Computed values

Calculations on GdNi$_{3}$B (gadolinium nickel boride) (Pm$\bar{3}$m, #221) with MACE-MPA-0 (machine-learned potential) yield a bulk modulus K of 132 GPa. Calculations on Zr$_{3}$Ti$_{3}$MoN$_{7}$ (zirconium titanium molybdenum nitride) (Cm, #8) with DFT (PBE) yield an average DOS within approximately ±0.4 eV of the Fermi level of 0.455 states/eV per atom. Calculations on Na$_{3}$PAs$_{2}$Cl$_{2}$ (Fmm2, #42) with PET-OMAD-S (machine-learned potential) (remark: without LO-TO splitting) yield a maximum zone-center phonon frequency (no LO-TO splitting) of 469 1/cm. With SevenNet-0 (machine-learned potential), we obtain for the Nb-Mo-Rh compound NbMoRh$_{6}$ (P$\bar{6}$m2, #187) a C44 of 49.91 GPa, a ν$_{VRH}$ of 0.393, a longitudinal sound speed in the polycrystalline material of 5.300 km/s, a speed of sound (shear waves, polycrystal) of 2.225 km/s and a Θ$_{D}$ (elastic) of 305.6 K.